compound & symmetry & case & method & remark & result \\
\hline
intermetallic Nb4Mo3Ni2 & P-3m1 & -0.75% uniaxial deformation along [1-100] & r2SCAN+SOC & - & DOS near EF (about ±0.2 eV) 1.041 states/eV per atom \\
intermetallic Ti2RuNi2Pt5 & P4/mmm & - & r2SCAN+rVV10 & - & DOS near EF (about ±0.2 eV) 0.918 states/eV per atom; spin polarisation near the Fermi level -34.23 %; maximum local spin moment 0.781 μB \\
bismuth monotelluride & P6_3/mmc & - & mTASK & doubtful & DOS near EF (about ±0.2 eV) 0.557 states/eV per atom \\
intermetallic Y3PdIn5 & P-62m & - & DFT-r2SCAN & - & DOS near EF (about ±0.2 eV) 0.289 states/eV per atom \\